{"formula": "In2AsP", "sg": "P-4m2", "xc": "hybrid DFT (HSE06)", "remark": "doubtful: it includes the strain energy of another functional's geometry", "E_mix (ref. InAs and InP, both F-43m) [meV per atom]": 5.943}
{"formula": "Ag2PdSn", "sg": "Pmmn", "xc": "PET-OMat-S (machine-learned potential)", "enthalpy of formation [eV/atom]": -0.2}